r²SCAN gives Al₂GaAs₃ (#44) a calculated minimum direct band gap of 1.988 eV. HSE06 gives ordered Mg₀.₅Cd₀.₅Sc₂O₄ (#216) (lattice parameters set to MgCdIn₄O₈ values) a calculated minimum direct band gap of 4.903 eV.